Calculated properties

Within mBEEF, Cd substituting for Si in A15 Nb3Si (Pm-3n) (1 in 8) (remark: doubtful: it includes the strain energy of another functional's geometry) is found to have a substitution energy E_sub of 2.14 eV.
Within LDA, As on the Sn site (site 1 of 6) in Sn3Ge2 (C2, no. 5) (1/18 substitution) (remark: doubtful: it includes the strain energy of another functional's geometry) is found to have a substitution energy E_sub of 0.29 eV.
Bi on the Pt site in lithium hexahydridoplatinate(IV) (Fm-3m, no. 225) (1/8 substitution) was studied in r²SCAN+rVV10, where its substitution energy E_sub equals 7.53 eV.
Sn substituting for Zr in c-Zr3N4 (I-43d) (1 in 12) was studied in r2SCAN, where its substitution energy E_sub equals 5.79 eV.
Within WC, Sn on the Cu site in CuPN2 (I-42d, no. 122) (1/8 substitution) (remark: doubtful: it includes the strain energy of another functional's geometry) is found to have a substitution energy E_sub of 4.66 eV.
Rh on the Co site (site 1 of 3) in TiRu2IrCo4 (C2/m, no. 12) (1/16 substitution) was studied in MACE-MPA-0 (machine-learned potential), where its substitution energy E_sub equals -0.31 eV.
As on the P site in AgZnPS4 (I-4, no. 82) (1/5 substitution) was studied in r2SCAN, where its substitution energy E_sub equals 1.02 eV.
Ni on the Zn site in Cu3Zn (P6_3/mmc, no. 194) (1/6 substitution) was studied in BEEF-vdW (remark: doubtful: it includes the strain energy of another functional's geometry), where its substitution energy E_sub equals 0.36 eV.
Mn on the Co site in ScCoTiSi2 (C2/m, no. 12) (1/6 substitution) was studied in PET-OMat-S (machine-learned potential), where its substitution energy E_sub equals 0.62 eV.
Ca substituting for K in KSrSb (P63/mmc) (1 in 16) was studied in rev-vdW-DF2 (remark: doubtful: it includes the strain energy of another functional's geometry), where its substitution energy E_sub equals 0.44 eV.
Bi substituting for Si in Y2Pd5Si2 (P4/mmm) (1 in 8) was studied in PBEsol, where its substitution energy E_sub equals 2.21 eV.
Within MACE-MPA-0 (machine-learned potential), P on the S site in Ca2BiS (R-3m, no. 166) (1/7 substitution) is found to have a substitution energy E_sub of 1.34 eV.
W on the Hf site in tetragonal strontium hafnate (I4/mcm, no. 140) (1/6 substitution) was studied in r2SCAN (remark: doubtful), where its substitution energy E_sub equals 5.83 eV.
Within r²SCAN+D3(BJ), Sn on the Ga site in Ga2Se5 (I4/m, no. 87) (1/8 substitution) is found to have a substitution energy E_sub of 1.59 eV.
Within r²SCAN+SOC, Ga on the In site (site 3 of 6) in In6AsSb5 (P1, no. 1) (1/18 substitution) (remark: doubtful: it includes the strain energy of another functional's geometry) is found to have a substitution energy E_sub of 0.03 eV.
Within r2SCAN, Li on the Cu site in cubic potassium copper trifluoride (1/7 substitution) is found to have a substitution energy E_sub of -2.67 eV.